We ran r²SCAN+rVV10 on one He atom in amorphous Sc2O3 (at one cell's lowest site, centred 2.19 Å from the nearest atom of the undisturbed glass, closest contact He to O 2.31 Å, at rest) (remark: a learned potential made the glass) and found that its net Bader charge of the helium atom is -0.05 e, its displacement of the most displaced atom of the amorphous host is 0.16 Å and its energy cost of deforming the glass is 0.05 eV.